First-principles data

At the r²SCAN level, W at the coincidence interface of Ru(0001) with Ta-terminated WC-type TaN(0001) (one solute atom per 1.01 nm², matched at 16:13 surface cells, rotated by 13.9°, TaN strained by 2.2% and 2.2%) (remark: this method missed its lab check; an idealized interface, with no sites tried inside the TaN; the host has moments that may be an artifact; the conductor would break within itself first) shows a change in Griffith work of interfacial separation per solute atom (Rice-Wang, negative if embrittling), solute on the TaN fracture surface of 1.80 eV and a change in work of separation per unit area, solute on the TaN fracture surface of 0.28 J m-2.

At the ωB97M-V//PBE0-D3(BJ) level, the gas-phase reaction PMe2(iBu) → PMe2 + iBu shows a bond-breaking enthalpy at 298 K of 304.1 kJ/mol, a reaction Gibbs free energy at 298 K and 1 bar of 247 kJ/mol, a reaction Gibbs free energy at 500 K and 1 bar of 206 kJ/mol and a reaction Gibbs free energy at 700 K and 1 bar of 165 kJ/mol.

At the r²SCAN level, the complex formed by a substitutional Al impurity and a substitutional In impurity in diamond cubic elemental silicon (lowest-energy structure taken separately for each charge) shows a relaxation volume in charge state -1 with the Fermi level at the valence band maximum of 16.5 Å3, a charge-state -1 relaxation volume, Fermi level pinned to the conduction band edge of 19.4 Å3, a rate of change of the formation energy with equibiaxial tensile strain in (001), charge -1, Fermi level at the top of the valence band of -127 meV/%, a rate of change of the formation energy with uniaxial-stress tensile strain along [110], q = -1, Fermi energy at the valence band edge, lowest value over orientations of -88 meV/% and a max. dE_f/dε over orientations (uniaxial stress ∥ [110], tensile ε > 0, q = -1, EF = E_VBM) of -30 meV/%.

At the PBE0-D3(BJ)/SMD//B3LYP-D4 level, the aqueous cleavage of the Al-O bond of Al(OH)2(H2O)-OSi(OH)3 (a cluster model of a silicate of Al) by HO2⁻ (keeping its O-O bond) (3 additional explicit water molecules, 1 M etchant, pathway in which the metal first binds the incoming group) (remark: this method missed its lab check; includes the metal's uptake of water; the metal may hold too few waters; forms with a further bridge, which can be much lower, were left out) shows a reactant-complex free energy at 25 °C, referenced to the free reactants of -73.5 kJ/mol, a relative Gibbs free energy of TS1 (Al-O bond forming and 2 H transfers, 25 °C, separated reactants set to zero) of -13.2 kJ/mol, a Gibbs energy change at 25 °C from the separated reactants to the first intermediate (bond uncleaved, metal bearing a new group other than water) of -65.7 kJ/mol, a relative Gibbs energy of TS2 (2 H transfers, 25 °C, separated reactants = 0) of -5.4 kJ/mol, a Gibbs energy of the 2nd intermediate with respect to the infinitely separated reactants at 25 °C (bond retained, new group other than water coordinated to the metal) of -19.3 kJ/mol and a Gibbs energy ΔG of the Al–O bond-breaking transition state TS3 at 25 °C referenced to infinitely separated reactants of -15.0 kJ/mol.